First-principles data

With harmonic transition-state theory on r2SCAN+rVV10//rev-vdW-DF2, we obtain for the reaction Al(N(CH3)2)Cl* → AlCl* + N(CH3)2* on Al-terminated NiAl(100) (remark: the same calculation in rev-vdW-DF2 missed its lab check on barriers) a base-10 logarithm of the forward reaction rate constant in s⁻¹ at 200 °C of 3.1, a base-10 logarithm of the forward reaction rate constant in s⁻¹ at 300 °C of 4.9, a base-10 logarithm of the forward reaction rate constant in s⁻¹ at 400 °C of 6.2 and a log10 of the reverse rate coefficient in s⁻¹ per surface site at 300 °C, for unit coverages of the reacting species of 3.3.
Calculations on solid C10H20ClN2Sb (SMILES CC(C)(C)[N]1C=C[N](C(C)(C)C)[Sb]1[Cl]) (molecular crystal of Pbca symmetry, primitive cell containing 8 formula units) with rev-vdW-DF2 (remark: this method missed its lab check on differences between like compounds; the crystal's bond lengths may be wrong, to judge by measurements) yield a ΔZPE of sublimation of -3.9 kJ mol⁻¹.
With ωB97M-V/SMD//B3LYP-D4, we obtain for the aqueous cleavage of the Si-O bond of Si(OSiH3)(OH)2-OH (a cluster model of SiO2) by HF2⁻ with NH4⁺ (3 further explicit waters, etchant at 1 mol/L, its parts already together, associative path) (remark: this method missed its lab check) a G(reactant complex) − G(separated reactants) at 25 °C of 13.8 kJ mol⁻¹, a G(TS1) − G(separated reactants) for Si–F bond formation with H transfer at 25 °C of 46.2 kJ mol⁻¹, a G(first intermediate, adduct) − G(separated reactants) at 25 °C of 30.6 kJ mol⁻¹, a Gibbs free energy change from the separated reactants to the second intermediate, an adduct, at 25 °C of 23.0 kJ mol⁻¹, a Gibbs energy ΔG at 25 °C of the third intermediate (an adduct) referenced to infinitely separated reactants of 27.0 kJ mol⁻¹ and a Gibbs free energy of TS3 (Si-O bond cleavage) relative to the separated reactants at 25 °C of 29.8 kJ mol⁻¹.
With rev-vdW-DF2, we obtain for the band of the free S-H stretch of weakly hydrogen-bonded SH2 bonded to Zn (one mode per cell) at the reacting site after the step S-H* + HfCl4 → S-HfCl3* + HCl on zinc-blende ZnS(110) with 1 ML of H2S (one per surface Zn), one-third dissociated into SH and H (1.2 nm² supercell) (remark: the product may have lower forms) a harmonic frequency of 2554 1/cm.
Calculations on O diffusion along the coincidence interface of Cu(001) with TiN(001) (near-coincidence 13:9 cell, rotated through 33.7°, TiN layer under 1.5% and 1.5% in-plane strain) with GGA-PBEsol (remark: the same calculation in r2SCAN missed its lab check; an idealized interface) yield a relative energy of substitutional O, referenced to the most stable O state there of 0.07 eV and an energy of the O interstitial relative to the lowest-energy O configuration there of 0.00 eV.
With GGA-PBEsol, we obtain for Co diffusion along the coincidence interface of Cu(111) with Al-terminated α-Al2O3(0001) (matched at 13:4 surface cells, rotated by 13.9°, Al2O3 strained by -4.2% and -4.2%) (remark: the same calculation in r2SCAN missed its lab check; an idealized interface; the cell's two interfaces act on each other across the thin layer) a relative energy of substitutional Co, referenced to the most stable Co state there of 0.00 eV and an excess energy of interstitial or interstitialcy Co over the most favorable Co state there of 0.53 eV.
Calculations on a Zn atom (bonded to 4 O; 3.90 Å from the defect) at an O vacancy with one H 4.0 Å away (charge -1; as H on metal; the missing O was bonded to 4 Zn; the metals nearest to the vacant site are In at 1.9 Å, Zn at 2.0 Å, Zn at 2.0 Å, Zn at 2.0 Å and In at 3.2 Å) in amorphous In-Zn mixed oxide with a molar In-to-Zn ratio of 1:5 with r²SCAN (remark: not checked against measurements; a learned potential made the glass; it may ionize in a larger cell; metals trap two of the electrons, and in HSE06 such forms are almost never as stable as charge +1; without the cell's charged background, about 0.2 eV higher per unit of positive charge; with the core hole its sign may differ) yield a Zn 1s binding energy shift in the initial-state approximation, relative to the Zn mean in the pristine film of 0.02 eV and a ΔEB(Zn 1s, initial state) with respect to the same site in the defect-free cell of -0.34 eV.
Calculations on the band of the C-H stretch of CH3 bonded to C (the higher in wavenumber of 2 such; one mode per cell) at the reacting site after the step O-H* + AlEt3 → O-AlEt2* + C2H6 on hydroxylated (-111) surface of monoclinic HfO2 with 2.3 terminal OH/nm² and 2.3 bridging OH/nm² (1.3 nm² supercell) with GGA-PBEsol (remark: such values missed their lab check in r2SCAN+rVV10; the product may have lower forms) yield a harmonic frequency of 2965 1/cm.
Calculations on a Ce dopant on a Zn site in zinc(II) oxide (q = +2, defect density 1×10²⁰ cm⁻³, without phonon-carrier scattering) with HSE06 (partly with r2SCAN force constants) + T-matrix and Boltzmann transport (remark: the same calculation in r2SCAN missed its lab check on dopants that give free carriers; the defect's scattering is probably a little low) yield an average rate of phonon scattering by defects at 1.5 THz of 130 ns⁻¹, an average rate of phonon scattering by defects at 2 THz of 140 ns⁻¹, an average rate of phonon scattering by defects at 3 THz of 74 ns⁻¹ and an average rate of phonon scattering by defects at 4 THz of 70 ns⁻¹.
With r²SCAN, we obtain for a Ga atom (bonded to 4 O; 2.80 Å from the defect) at interstitial H (charge +1; as a hydroxyl; nearest metals Ga at 2.4 Å, Ga at 2.4 Å, Ga at 2.8 Å, Zn at 2.9 Å and Ga at 3.0 Å) in amorphous Ga-Zn oxide (Ga:Zn = 5:1) (remark: not checked against measurements; a learned potential made the glass; without the cell's charged background, about 0.2 eV higher per unit of positive charge; with the core hole its sign may differ) a Ga 1s binding energy shift in the initial-state approximation, relative to the Ga mean in the pristine film of 0.23 eV and a ΔEB(Ga 1s, initial state) with respect to the same site in the defect-free cell of 0.18 eV.
With optB88-vdW//rev-vdW-DF2, we obtain for the reaction Zr(N(CH3)2)4(g) + 2 SiH3N(CH3)2(g) → ZrSi2(s) + 6 CH3NCH2(g) + 6 H2(g) (remark: this method missed its lab check, putting depositions too far uphill) an electronic energy change of the reaction, ΔE of 7.49 eV, a Gibbs free energy of reaction at 200 °C and 1 bar partial pressure of each gas of 0.80 eV, a Gibbs free energy of reaction at 300 °C and 1 bar partial pressure of each gas of -0.36 eV and a Gibbs free energy of reaction at 400 °C and 1 bar partial pressure of each gas of -1.53 eV.
Calculations on the reaction Ru(hfac)2(CO)2* → Ru(hfac)2(CO)* + CO* on Ru(0001) precovered with 15.7 Zn per nm² (1.59 nm² cell, hfac: hexafluoroacetylacetonate) with optB88-vdW//rev-vdW-DF2 (remark: the same calculation in rev-vdW-DF2 missed its lab check on clean surfaces' barriers; it binds differently on the clean surface) yield a ΔETS relative to the clean surface (gas-phase reference for both) of 4.05 eV.
With DD-r2SCAN, we obtain for interstitial As in zinc-blende GaAs in F-43m (net spin 0 μB at charge +1 and 1 μB at charge 0, in a metastable form at charge 0) (remark: such values missed their lab check) an E_abs for electron photoemission to the conduction band from q = 0 (vertical) of 1.12 eV and a vertical emission energy for radiative hole capture at charge state 0 of 0.23 eV.
With transition-state theory on r2SCAN on r2SCAN+rVV10 geometries, we obtain for one NH3 molecule in a-SiOₓ (x = 1.5, Si44O66 model) (remark: not checked against measurements; the glass is a bond-switching model; may hold only below about 10^3 Pa; for the intact gas, which may also react with the glass; uncertain by an order of magnitude or more; a real film may be far more permeable; in some cells a lower path may be missing, or the gas only turns or shifts at the saddle, or one of the path's saddles is unconfirmed, so the barrier may be too low) a median log10 gas permeability over 5 cells (mol·m⁻¹·s⁻¹·Pa⁻¹, dilute limit, 25 °C) of -33.5.
With r2SCAN+rVV10, we obtain for layered hexagonal (held flat) AlN with Ca on 16.7% of the cation sites and Ti on 16.7% of the cation sites (clamped to the wurtzite phase's (0001) plane at -2% biaxial strain, one quasi-random Al32Ca8Ti8N48 cell) a volume per cation of 20.44 Å^3, a c/a of 1.461 and an average in-plane normal stress, (σ1 + σ2)/2, tension positive of -37.8 GPa.
With r2SCAN+rVV10, we obtain for the band of the O-H stretch of OH bonded to C and Hf (one mode per cell) at the reacting site after the step O-HfCl3* + glycol → O-HfCl2(OCH2CH2OH)* + HCl (earlier: HfCl4 binds at O-H and loses Cl as HCl) on hydroxylated α-cristobalite SiO2(101) (single silanols, 4.9 OH/nm²) (1.6 nm² supercell) (remark: such values missed their lab check in r2SCAN+rVV10; the product may have lower forms) a harmonic frequency of 3769 1/cm, a Morse estimate of the anharmonic vibrational wave number of 3581 1/cm and a harmonic wavenumber after deuteration (H → D) of 2745 1/cm.
Calculations on the reaction Ge-Se + H2 → Ge-H + H-Se of one molecule with one Ge-Se bond in glassy GeSe2 (attack at the Ge of one GeSe4 unit, 2.4 Å bond picked for low final-state energy, leaving Se shared by 2 Ge with a bridging angle of 79°) with r2SCAN+rVV10 (remark: a learned potential made the glass) yield a ZPE correction to the energy of the unreacted molecule next to the bond (relative to the free gas and bare glass) of 0.11 eV, a ΔZPE‡ relative to the separated gas molecule and glass host of 0.08 eV and a zero-point energy correction to the reaction energy (relative to the free gas and the empty glass) of 0.13 eV.
Calculations on a Zn atom (bonded to 4 O; to 5 O without the defect; 2.91 Å from the defect) at an O vacancy holding two H (charge 0; as two H on metals; the missing O was bonded to 2 In and 1 Ga; nearest metals In at 1.8 Å, In at 2.1 Å, Ga at 2.9 Å, In at 3.2 Å and In at 3.5 Å) in amorphous 10:1:1 indium-gallium-zinc oxide with HSE06 on r2SCAN geometries (remark: such values missed their lab check; a learned potential made the glass) yield a zinc-67 quadrupolar coupling C_Q of 37.2 MHz.
With LAK with a full core hole on r2SCAN geometries, we obtain for the mean spectrum of 8 random O atoms in reduced-density amorphous InGaZnO4 (ρ = 5.24 g cm⁻³) (pristine, quenched model 7, 1 eV broadening, energies calibrated against the measured ZnO peak) (remark: such values missed their lab check; a learned potential made the glass) an O K-edge absorption onset at a cross section of 0.25 Mb of 532.29 eV, a center of gravity of the O K-edge absorption from 528 to 548 eV of 538.63 eV and an oxygen K-shell absorption peak energy Ep (only peak) of 535.3 eV.
Calculations on an O atom (bonded to 2 Si at 1.63 to 1.64 Å with an angle of 134°; 4.0 Å from the defect's centre; 2.6 Å into the amorphous SiO2 from the interface) at an O vacancy (charge 0; 5.6 Å into the amorphous SiO2 from the interface) in a stack of SiO2 on Si0.5Ge0.5(001) strained to Si with r2SCAN ΔSCF on HSE06 geometries (remark: atoms' shifts narrowly missed their lab check; one small model of the interface; the alloy is an ordered stand-in) yield a XPS binding-energy shift of O 1s from the same atom's defect-free value of 0.05 eV.
With r²SCAN, we obtain for N on Si's site with added H near the interface of nitrided SiO2 on 4H-SiC(11-20) (2.3 Å into the 4H-SiC from interface 1) (remark: one site in one model; includes a wider rearrangement of the stack; the passivant doesn't stay bonded at the defect; its depth differs with its charge; not checked against measurements) a dissociation energy to interstitial H 6.8 Å inside the 4H-SiC, Fermi level at the top of the 4H-SiC valence band of 1.72 eV.
Calculations on wurtzite GaN alloyed with In at 16.7% of the cation sites ((0001) film with εxx = εyy = +2% in the film plane, one Ga40In8N48 SQS supercell, all dipoles reversed together via the layered hexagonal structure) with r2SCAN+rVV10 (remark: not checked against measurements) yield a polarisation switching barrier of 457.1 meV per formula unit, an end-point energy difference of the switching path (final minus initial) at fixed dopant arrangement of 0.1 meV per formula unit and a c-axis spontaneous polarization, half the polarization change on switching of 121.2 μC/cm².
Calculations on a free-standing (101) slab of polar orthorhombic (Pca21) ZrO2 with 8 cation layers (1×2 slab, polar c axis, OH⁻ and H⁺ adsorbed on the positive and negative faces respectively, 3 of each per 74 Å² cell) with r2SCAN+rVV10 (remark: not checked against measurements; the bare film is only metastable; sensitive to the arrangement of H) yield an ionisation potential shift relative to the clean slab (measured from the bulk valence band maximum, averaged over the two faces) of -0.78 eV.
With PBEsol ΔSCF on r2SCAN+rVV10 geometries, we obtain for a surface W atom (bonded to 10 W, and to Cl of the adsorbate; level with the adsorbate-free surface's top heavy atom; one of 4 alike) beside intact adsorbed Si2Cl6 on pristine tungsten (110) substrate (coverage 0.88 × 10¹⁴ cm⁻²) (remark: its lab check passed, but had no case like this; at best metastable, as a reacted form is lower) a W 4f7/2 binding energy (referenced to the Fermi level, calibrated to one measured line) of 31.24 eV and a tungsten 4f7/2 core-electron binding energy shift (ΔCEBE) from the same level in the substrate of -0.15 eV.